DFT results

Task: estimate the r²SCAN result for rhombohedral Hf2In2Ir3 [No. 166].
Answer: N(E_F) including spin-orbit coupling 0.26 per eV per atom